Computed values

We ran r2SCAN+rVV10 on rescaled rev-vdW-DF2 geometries on subsurface interstitial P under the Si-terminated CoSi2(111) surface (2.0 P atoms/nm², most stable site up to 2.58 Å deep) (remark: the same calculation in rev-vdW-DF2 missed its lab check on pure metals; the thin clean slab is slightly more stable with its upper planes slid; metastable, as a structure with a displaced host atom lies over 1 eV lower) and found that its incorporation energy of P with μ_P = E(PH3) − 3/2 E(H2) (gas-phase molecules, negative when exothermic) is 2.97 eV and its energy relative to the adsorbed state P* is 3.51 eV.